VIn3O6 (Ia-3, cubic), element: O | r2SCAN+U | formation energy of a surface O vacancy 3.59 eV
Ti2MnO4 (I4_1/a, tetragonal) | r2SCAN+U | formation energy of a surface O vacancy 5.63 eV
CoTi2O5 (cobalt dititanate) (Cmcm, orthorhombic) | r2SCAN+U | formation energy of a surface O vacancy 4.90 eV
B-site ordered inverse spinel NFO (P4_122, tetragonal), element: O | r2SCAN+U | formation energy of a surface O vacancy 1.70 eV
V4Ga2O9 (C2/c, monoclinic), element: O, face: (0 0 1) | r2SCAN+U | formation energy of a surface O vacancy 5.23 eV
Ni3Na2O5 (P-1, triclinic) | r2SCAN+U | formation energy of a surface O vacancy 2.07 eV
CsFeS2O8 (P-3, trigonal) | r2SCAN+U | formation energy of a surface O vacancy 2.81 eV
hübnerite (manganese(II) tungstate) | r2SCAN+U | formation energy of a surface O vacancy 5.01 eV
HfCa6O8 (Fm-3m, cubic) | r2SCAN | formation energy of a surface O vacancy 6.23 eV
ZrSrGeO5 (C2/c, monoclinic) | r2SCAN | formation energy of a surface O vacancy 3.18 eV
Ti2CrO5 (P-1, triclinic) | r2SCAN+U | formation energy of a surface O vacancy 4.70 eV
SrVO3 (P4/mbm) | r2SCAN+U | formation energy of a surface O vacancy 3.90 eV
SbB3O6 (C2) | r2SCAN | formation energy of a surface O vacancy 4.28 eV
VMgO3 (P-1, triclinic), element: O | r2SCAN+U | formation energy of a surface O vacancy 3.88 eV
CsZn4B3O9 (P2/c, monoclinic) | r2SCAN | formation energy of a surface O vacancy 4.48 eV
Ca2MgWO6 (calcium magnesium tungstate) (P2_1/c, monoclinic) | r2SCAN | formation energy of a surface O vacancy 5.30 eV